{"compound": "MgAu6Zn8", "space_group": "R-3", "method": "r2SCAN meta-GGA", "interband ε_2 at 3 eV": 10, "interband ε_2 at 5 eV": 4.0}